DFT results

With r2SCAN, we obtain for TaTiRu2 (P4/mmm) (+1.5% shear strain between [110] and [001]) an average distance from each atom to its closest neighbor of 2.686 Å, a shortest Ru–neighbor distance in the first coordination shell of 2.686 Å and a maximum first-shell bond length around ruthenium of 2.713 Å.
With PBE, we obtain for rhombohedral HfTaC2 (R-3m, rhombohedral) (on the lattice of HfZrC2) an average distance from each atom to its closest neighbor of 2.324 Å and a mean distance between the tantalum site and the 6 closest atoms of 2.307 Å.